When the bond-breaking step that turns adsorbed CH3CHC into adsorbed CH2CHC plus hydrogen adatom on N/Ti-terminated TiN(100) is calculated with harmonic transition-state theory on RPBE//rev-vdW-DF2, the log10 of the forward rate coefficient in s⁻¹ at 200 °C is -2.2, the log10 of the forward rate coefficient in s⁻¹ at 300 °C is 0.3, the log10 of the forward rate coefficient in s⁻¹ at 400 °C is 2.0 and the 300 °C reverse rate constant per site at unit coverages, log10(k/s⁻¹) is 8.8.
We ran harmonic transition-state theory on RPBE//rev-vdW-DF2 on SiF2I(ads) → SiFI(ads) + F(ads) on Si-terminated tetragonal WSi2(112) and found that its log10 of the forward rate coefficient in s⁻¹ at 200 °C is 5.4, its log10 of the forward rate coefficient in s⁻¹ at 300 °C is 6.5, its log10 of the forward rate coefficient in s⁻¹ at 400 °C is 7.4 and its 300 °C reverse rate constant per site at unit coverages, log10(k/s⁻¹) is 5.6.
When the Langmuir–Hinshelwood step cyclo[C(CC)CHCHC(CH)CHCH](a) + O(a) → cyclo[C(C)CHCHC(CC)CHCH](a) + OH(a) over Ru(0001) is calculated with harmonic transition-state theory on rev-vdW-DF2 (remark: this method missed its lab check on barriers), the log10 of the forward rate constant in s⁻¹ at 200 °C, per site at unit coverages is -1.4, the log10 of the forward rate constant in s⁻¹ at 300 °C, per site at unit coverages is 1.2, the log10 of the forward rate constant in s⁻¹ at 400 °C, per site at unit coverages is 3.1 and the 300 °C reverse rate constant per site at unit coverages, log10(k/s⁻¹) is 5.3.
When the Rh(C2H4)* → Rh* + C2H4* step on aluminum/rhodium-terminated RhAl(110) is calculated with harmonic transition-state theory on rev-vdW-DF2 (remark: this method missed its lab check on barriers), the log10 of the forward rate coefficient in s⁻¹ at 200 °C is 5.7, the log10 of the forward rate coefficient in s⁻¹ at 300 °C is 6.8, the log10 of the forward rate coefficient in s⁻¹ at 400 °C is 7.6 and the 300 °C reverse rate constant per site at unit coverages, log10(k/s⁻¹) is 9.7.